Computed values

α-PbO2-type magnesium fluoride(0 1 0) (11.1 Å thick) was studied in LDA (remark: doubtful: it includes the strain energy of another functional's geometry), where its surface energy equals 0.96 J m-2. A zinc atom occupying a mercury lattice site (ZnHg) in mercury oxide (space group P3221, no. 154) (substitution level 1/12) was studied in GW (G₀W₀@r2SCAN), where its computed width of the largest electronic gap close to EF equals 2.453 eV and its computed E_gap (HOMO-LUMO) equals 2.453 eV. Experiment gives undoped HgO (montroydite, Pnma) a band gap of 1.9 eV. Within PBEsol+DMFT, a palladium atom occupying a zinc lattice site (PdZn) in zinc molybdate (space group P2/c, no. 13) (substitution level 1/4) is found to have a maximum long-time d-shell magnetic moment in the paramagnetic phase of 1.494 μB and an instantaneous d-shell moment (maximum over sites) of 1.647 μB. tungsten dinitride(10-11) (space group P6422, no. 181) (11.9 Å thick) was studied in HISS, where its E_vac − E_CBM equals 4.56 eV. Within MS-PBEl, an aluminum atom occupying an iridium lattice site (AlIr) in IrMoO5 (space group Amm2, no. 38) (substitution level 1/4) (remark: doubtful: it includes the strain energy of another functional's geometry) is found to have a ΔE_sub of -5.97 eV. Within HSE06, AlB2N2P (space group I-4m2, no. 119) is found to have an E_f of -0.67 eV per atom. Within r2SCAN+D3(BJ)-ATM, AlAsS4 (space group I-4, no. 82) is found to have a computed bandgap of 1.92 eV. Sn substituting for Ga in TiIr2Ga (space group P4/mmm) (1 in 8) was studied in r²SCAN, where its ΔE_sub equals 1.19 eV. rubidium calcium chloride (space group R3c, no. 161) was studied in HSE06, where its computed bandgap equals 6.57 eV. Within PBEsol, Sr substituting for K (site 2 of 2) in K2CaHfSe4 (space group P2/m) (1 in 8) is found to have a computed width of the largest electronic gap close to EF of 1.059 eV and a computed E_gap (HOMO-LUMO) of 0.000 eV. Within HSE06, a zinc atom occupying a copper lattice site (ZnCu) in TiCu3 (space group P63/mmc, no. 194) (substitution level 1/18) is found to have a ΔE_sub of -0.49 eV. Within r²SCAN, a neutral Sn vacancy in MgAgSn (space group I4/mmm) (30-atom cell) is found to have a mean radial shift ⟨Δr⟩ of the defect's first neighbours (negative if inward) of -0.046 Å and a maximum change in position of a host atom of 0.102 Å. Within PBEsol, Ba2MgAl2As4 (space group C2/m, no. 12) is found to have an E_f of -0.83 eV per atom. Within r2SCAN+rVV10, a phosphorus atom occupying an oxygen lattice site (PO) in LiNbO3-type zinc metatitanate (space group R3c, no. 161) (substitution level 1/24) is found to have a total magnetic moment per cell of 1 μB and a maximum local spin moment of 0.379 μB. Within r2SCAN+D3(BJ), a freestanding sheet of ZrNbSe4 (space group P2/m, no. 10) (1L) is found to have a computed bandgap of 0.00 eV. Within LDA, α-magnesium metal is found to have an average DOS within approximately ±0.4 eV of the Fermi level of 0.344 states/eV per atom.